First-principles data

When AlBP2 (P3m1, No. 156) (+3% strain along [1-100], no Poisson relaxation) is calculated with r²SCAN, the energy relative to the unstrained structure is 8.750 meV per atom and the applied uniaxial stress (σ > 0 for tension) is 5.742 GPa.